Ca<sub>2</sub>Ge<sub>7</sub>O<sub>16</sub> (space group No. 117) by r²SCAN with HSE06 band edges (remark: only lower bounds) → p-type limit of E<sub>F</sub> − E<sub>V</sub> 2.19 eV, n-type pinning energy below the conduction band minimum 0.01 eV
InF (space group No. 57) by DFT-HSE06 → calculated band gap of the monolayer 2.26 eV
HgBeSe2 (space group I-42d) by r²SCAN with HSE06 band edges → p-type limit of E<sub>F</sub> − E<sub>V</sub> -0.23 eV, n-type pinning energy below the conduction band minimum 0.27 eV
CaGa2O4 (space group P21/c), interstitial Ca by DFT-HSE06 (remark: further charges may be stable) → (2+/+) charge transition level above the VBM 4.69 eV, (2+/+) charge transition level below the CBM 0.19 eV, (+/0) charge transition level above the VBM 4.83 eV, (+/0) charge transition level below the CBM 0.05 eV